Computed values

compound  space group  system  method  remark  result
monoclinic SnPbAg2S4  C2/m, monoclinic  -  DFT (r2SCAN)  doubtful: it includes the strain energy of another functional's geometry  formation energy from the elements -0.35 eV per atom
monoclinic Ni2PdPt  Cm, monoclinic  spins ferromagnetic  DFT (LDA)  -  DOS within ~0.2 eV of EF 1.637 states/eV per atom; mean magnitude of the group velocity on the Fermi surface 2.273 10⁵ m/s; spin polarisation near the Fermi level -56.22 %; largest single-site spin moment (m_max) 0.752 μB
monoclinic Hg2BaSi2S7  Pc, monoclinic  -  PW91  -  electron effective mass m* 0.47 m_0
monoclinic NiMg2Sr2F10  C2/m, monoclinic  -  PBE+U  -  a-axis lattice constant 18.25 Å; length of lattice vector b 5.914 Å; cell parameter along the c axis 7.601 Å; lattice angle β of the conventional cell 111.0 deg
ZrTiNbN3  I4mm  +0.5% biaxial strain in the (001) plane  PET-OMat-S (machine-learned potential)  -  volume 11.1 Å³ per atom
bismuth telluroiodide  -  two-dimensional (2D) nanosheet, +0.75% biaxial strain in its plane  DFT (r2SCAN)  doubtful  EA 4.13 eV
orthorhombic Hf2TaC3  Immm, orthorhombic  -  PET-MAD-S 1.6 (machine-learned potential)  without LO-TO splitting  ω_max(Γ) 608 cm-1
rhombohedral neodymium aluminate  -  on the lattice of LaAlO3  DFT (PBE)  -  mean NN distance 2.028 Å; mean bond length between the Nd site and its 12 nearest neighbours 2.709 Å
monoclinic SnPbSTe  C2/m, monoclinic  -1% uniaxial strain along [010]  DFT (PBE)  -  volume 29.7 Å³ per atom
orthorhombic ordered AuGa0.5Al1.5  Pmmm, orthorhombic  at 3 GPa  DFT (PBEsol)  doubtful: it relaxed to a cell whose proportions differ from the given one's by over 8%  DOS within ~0.2 eV of EF 0.332 states/eV per atom
trigonal PbSbAsO6  P-31c, trigonal  -  DFT (LDA)  -  hole effective mass mh* harmonically averaged over directions 0.638 m_0
trigonal Sn2PdAu  P-3m1, trigonal  -  WC  -  formation energy from the elements -0.33 eV per atom